Q: What does HSE give for an Y dopant on a Sn site in tetragonal rutile tin dioxide (charge 0, spin 1/2, about Cs symmetry, nucleus: Sn with 6 O at 2.03 to 2.08 Å, 4.96 Å from the atom with the most spin, mean of 2 alike) (remark: the isotropic part lacks core polarization)?
A: The isotropic ¹¹⁹Sn hyperfine coupling constant A_iso is 12.4 MHz and the A_dip(¹¹⁹Sn) (A∥ = A_iso + 2A_dip) is -0.70 MHz.